First-principles data

crystal & symmetry & theory & remark & E$_{form}$ [eV atom⁻¹] & experiment \\
\hline
Pd2Pt4Ge3 & Amm2 & AM05 & doubtful: it includes the strain energy of another functional's geometry & -0.46 & - \\
ordered W$_{0.5}$Mo$_{0.5}$Si$_2$ & Cmmm & r2SCAN+rVV10 & doubtful: it includes the strain energy of another functional's geometry & -0.41 & - \\
zinc-blende SiGe & F-43m & optB88-vdW & doubtful: it includes the strain energy of another functional's geometry & 0.03 & - \\
Ag2 Li2 Sc1 & C2/m & DFT-PBEsol & - & -0.16 & - \\
Al2 Hf1 Ru3 & P$\bar{3}$m1 & DFT-PBEsol & - & -0.71 & - \\
P4 Sb2 Zn3 & P$\bar{4}$3m & DFT-r2SCAN & - & 0.18 & - \\
C1 N2 Ta2 W1 & Amm2 & DFT-PBEsol & doubtful: it includes the strain energy of another functional's geometry & -0.84 & - \\
rock salt lutetium monoselenide & Fm$\bar{3}$m & DFT-PBE & doubtful: it includes the strain energy of another functional's geometry & -1.53 & - \\
Al2 As5 B3 & C2 & DFT-PBEsol & doubtful: it includes the strain energy of another functional's geometry & -0.05 & - \\
nickel monotelluride & R$\bar{3}$m & PET-OMat-S (machine-learned potential) & doubtful: it includes the strain energy of another functional's geometry & -0.17 & NiTe (P63/mmc): formation enthalpy -38 kJ/mol, or -0.197 eV/atom (298 K) \\
calcium difluoride & Fm$\bar{3}$m & DFT (LDA) & doubtful: it includes the strain energy of another functional's geometry & -4.19 & formation enthalpy -1229.3 kJ/mol (fluorite, 298 K) \\
ZrTiN2 & R-3m & DFT-PBE & - & -1.71 & - \\